{"formula": "bare Rh(111) slab", "case": "reaction HfCl4 → HfCl3* + Cl*, A = 0.99 nm² per cell", "xc": "r²SCAN+rVV10", "remark": "r2SCAN+rVV10's magnetism here may be an artefact", "Hf–Cl separation at the saddle point for the bond that breaks [Å]": 3.17, "lower limit of the transition-state imaginary frequency [cm^-1]": 92, "ΔZPE‡ relative to the separated reactants [eV]": 0.00}
{"formula": "W(110), with half a layer of O in threefold hollows (2×1)", "case": "reaction HfCl4 → HfCl3* + Cl* (dissociative adsorption), 1.13 nm² cell", "xc": "r²SCAN+rVV10", "transition-state interatomic distance of the Hf–Cl bond broken in the reaction [Å]": 2.50, "lower limit of the transition-state imaginary frequency [cm^-1]": 32}